DFT results

Heusler GeMnPd$_2$; GGA-PBE; net spin moment 1.0 μB/atom [measured: saturation moment per atom = 0.8 μB (L2_1, additional phase present)]
MoNi$_7$ (Fm$\bar{3}$m); GGA-PBE; net spin moment 0.2 μB/atom